Au3Pt2Sr in P6/mmm, No. 191 by r2SCAN meta-GGA => real part of the dielectric constant at a wavelength of 633 nm -4.2, optical dielectric constant (imaginary part, 633 nm) 14
Y4InC2Bi in P-6m2 by r2SCAN meta-GGA => real part of the dielectric constant at a wavelength of 633 nm -0.12, optical dielectric constant (imaginary part, 633 nm) 13
Ga4Ir2La3 in C2/m, No. 12 by r2SCAN meta-GGA => real part of the dielectric constant at a wavelength of 633 nm -0.48, optical dielectric constant (imaginary part, 633 nm) 18
Hf3MgZn4 in Pmmm, No. 47 by r2SCAN meta-GGA => real part of the dielectric constant at a wavelength of 633 nm 2.4, optical dielectric constant (imaginary part, 633 nm) 24
HfIn3Mg2 in Cmmm, No. 65 by r2SCAN meta-GGA => real part of the dielectric constant at a wavelength of 633 nm -3.2, optical dielectric constant (imaginary part, 633 nm) 33
Al3IrNiRhZr3 in P-6, No. 174 by r2SCAN meta-GGA => real part of the dielectric constant at a wavelength of 633 nm 5.7, optical dielectric constant (imaginary part, 633 nm) 25
O6Sc4Sr in Cmcm, No. 63 by r2SCAN meta-GGA => real part of the dielectric constant at a wavelength of 633 nm -1.6, optical dielectric constant (imaginary part, 633 nm) 2.7
AcAu2In2 in I4/mmm, No. 139 by r2SCAN meta-GGA => real part of the dielectric constant at a wavelength of 633 nm -5.9, optical dielectric constant (imaginary part, 633 nm) 17
Y3Rh2Cu in P-3m1 by r2SCAN meta-GGA => real part of the dielectric constant at a wavelength of 633 nm -4.9, optical dielectric constant (imaginary part, 633 nm) 10
Ge6Ir7Lu4 in Im-3m, No. 229 by r2SCAN meta-GGA => real part of the dielectric constant at a wavelength of 633 nm 20, optical dielectric constant (imaginary part, 633 nm) 16
BaRu2Sb2 in I4/mmm by r2SCAN+rVV10 => real part of the dielectric constant at a wavelength of 633 nm 3.9, optical dielectric constant (imaginary part, 633 nm) 16
Mg2MnN4Ta in P2/m, No. 10 by r2SCAN meta-GGA => real part of the dielectric constant at a wavelength of 633 nm 9.3, optical dielectric constant (imaginary part, 633 nm) 2.6
Ag4Mg5Sc in P4/mmm, No. 123 by r2SCAN meta-GGA => real part of the dielectric constant at a wavelength of 633 nm -12, optical dielectric constant (imaginary part, 633 nm) 16
PdSc2Zn16 in R3m, No. 160 by r2SCAN meta-GGA => real part of the dielectric constant at a wavelength of 633 nm -0.51, optical dielectric constant (imaginary part, 633 nm) 20
PdSr2 in C2/m, No. 12 by r2SCAN+rVV10 => real part of the dielectric constant at a wavelength of 633 nm -6.0, optical dielectric constant (imaginary part, 633 nm) 9.6
B2CoIrN2Y2 in P-4m2, No. 115 by r2SCAN meta-GGA => real part of the dielectric constant at a wavelength of 633 nm 2.7, optical dielectric constant (imaginary part, 633 nm) 10
Cu3IrLa2 in Fmmm, No. 69 by r2SCAN meta-GGA => real part of the dielectric constant at a wavelength of 633 nm -0.45, optical dielectric constant (imaginary part, 633 nm) 20
In3LaMgNi in Pmma, No. 51 by r2SCAN meta-GGA => real part of the dielectric constant at a wavelength of 633 nm -7.9, optical dielectric constant (imaginary part, 633 nm) 28
Zr2ZnGa in P4/mmm by r2SCAN meta-GGA => real part of the dielectric constant at a wavelength of 633 nm 0.97, optical dielectric constant (imaginary part, 633 nm) 18
ScNiIr2B in P4/mmm by r2SCAN meta-GGA => real part of the dielectric constant at a wavelength of 633 nm 4.6, optical dielectric constant (imaginary part, 633 nm) 28
CaIn2 in Imma by r2SCAN meta-GGA => real part of the dielectric constant at a wavelength of 633 nm 0.51, optical dielectric constant (imaginary part, 633 nm) 30
Cu7Zn3 in C2/m, No. 12 by r2SCAN meta-GGA => real part of the dielectric constant at a wavelength of 633 nm -15, optical dielectric constant (imaginary part, 633 nm) 2.8
Bi3La2Y in Immm, No. 71 by r2SCAN+rVV10 => real part of the dielectric constant at a wavelength of 633 nm 11, optical dielectric constant (imaginary part, 633 nm) 11
Cu6IO8Tl in Fm-3m, No. 225 by r2SCAN meta-GGA => real part of the dielectric constant at a wavelength of 633 nm 6.0, optical dielectric constant (imaginary part, 633 nm) 7.7
CoInNiZr in F-43m, No. 216 by r2SCAN meta-GGA => real part of the dielectric constant at a wavelength of 633 nm -2.9, optical dielectric constant (imaginary part, 633 nm) 27
PrCdGa in P-62m by r2SCAN meta-GGA => real part of the dielectric constant at a wavelength of 633 nm 7.7, optical dielectric constant (imaginary part, 633 nm) 28
Au4CaGa2In in R-3m, No. 166 by r2SCAN meta-GGA => real part of the dielectric constant at a wavelength of 633 nm -18, optical dielectric constant (imaginary part, 633 nm) 22
MnCo8 in I4/mmm by r2SCAN meta-GGA => real part of the dielectric constant at a wavelength of 633 nm -8.9, optical dielectric constant (imaginary part, 633 nm) 24
Ag2RuZn5 in I4/mmm, No. 139 by r2SCAN meta-GGA => real part of the dielectric constant at a wavelength of 633 nm 0.80, optical dielectric constant (imaginary part, 633 nm) 17
SiSnSr in C2/m, No. 12 by r2SCAN meta-GGA => real part of the dielectric constant at a wavelength of 633 nm 21, optical dielectric constant (imaginary part, 633 nm) 18
MnNiZn in Imm2, No. 44 by r2SCAN meta-GGA => real part of the dielectric constant at a wavelength of 633 nm 1.5, optical dielectric constant (imaginary part, 633 nm) 14
Al3Hf3NiPdRh in P-6, No. 174 by r2SCAN meta-GGA => real part of the dielectric constant at a wavelength of 633 nm 4.7, optical dielectric constant (imaginary part, 633 nm) 24